monoclinic gallium oxide, Zn-Fe pair (ZnGa–FeGa), charge +2, spin 3, on the Ga site with 4 O at a mean 1.84 Å and the Ga site with 6 O at a mean 2.00 Å, about C1 symmetry, nucleus: Ga with 4 O at 1.82 to 1.87 Å, 6.59 Å from the atom with the most spin
functional: r2SCAN on HSE06 geometries
remark: the ground state is unsure
quadrupole coupling eQVzz/h of ⁶⁹Ga: -23.2 MHz
net spin on the atom (in its Voronoi cell): -0.006 electrons

wurtzite GaN (space group P63mc), Mn on Ga's site next to a vacancy of Ga, charge 0, spin 5/2, about Cs symmetry, nucleus: Ga with 4 N at 1.93 to 1.95 Å, 4.51 Å from the atom with the most spin, mean of 2 alike
functional: HSE06
remark: may be spin-contaminated
quadrupole coupling eQVzz/h of ⁶⁹Ga: 11.1 MHz
field-gradient asymmetry η: 0.24
net spin on the atom (in its Voronoi cell): -0.005 electrons
net s spin on the atom (in its PAW sphere): -0.006 electrons
net p spin on the atom (in its PAW sphere): -0.011 electrons
net d spin on the atom (in its PAW sphere): 0.009 electrons

InGaZnO<sub>4</sub> (indium gallium zinc oxide) (space group #10), substitutional technetium on the gallium site, Ga and Zn ordered in rows, charge +1, spin 3/2, about Cs symmetry, nucleus: Ga with 5 O at 1.86 to 2.21 Å, 3.41 Å from the atom with the most spin, mean of 2 alike
functional: r2SCAN on HSE06 geometries
quadrupole coupling eQVzz/h of ⁶⁹Ga: 12.9 MHz
net spin on the atom (in its Voronoi cell): 0.015 electrons